Calculated properties

Formula; Space group; System; Theory; Remark; Result
La2Ti2O7; C2/m; neutral Ti vacancy, 33-atom cell, from the pure elements; r2SCAN; -; defect formation energy 13.83 eV
MgS; Pmmn; -; evGW0@r²SCAN; -; "computed maximum bandgap in the neighbourhood of the Fermi energy 5.316 eV; computed energy of the lowest unoccupied state relative to the highest occupied state 5.316 eV"
Zr3TiFe4H4; Fmm2; -; PBEsol; -; cell volume per atom 10.7 Å³/atom
Ca2AlSi(0 1 0) surface; Amm2; 15.5 Å film; LDA; -; N(E) within ~0.2 eV of E_F 0.487 states/eV per atom
ordered InAs0.4Sb0.6; C2/m; point defect V_{In}^0 (site 3 of 3), 30-atom cell; r2SCAN; -; N(E) within ~0.4 eV of E_F 0.433 states/eV per atom
Y2Pt4Ga3Si; C222; -; HSE12s; -; N(E) within ~0.4 eV of E_F 0.322 states/eV per atom
SrMgGe3(0 0 1) surface; Cmcm; 8.1 Å film; HSEsol; -; computed band gap 0.00 eV
LaIrSn3(1 0 0) surface; I4mm; 4.8 Å film; r²SCAN+SOC; -; surface formation energy 0.81 J/m^2
MgYPd4Sn2; R-3m; -; r²SCAN+D3(BJ)-ATM; -; computed band gap 0.00 eV
Pd2NiSb6; P-31m; (10-10) surface, 5.7 Å film; r2SCAN; -; WF 4.49 eV
Ti3C; Immm; -; MS0; doubtful: it includes the strain energy of another functional's geometry; E_f -0.44 eV atom⁻¹
Ti4TaNb3C8; C2/m; point defect V_{Nb}^0 (site 1 of 2), 48-atom cell; optB88-vdW; -; N(E) within ~0.4 eV of E_F 0.256 states/eV per atom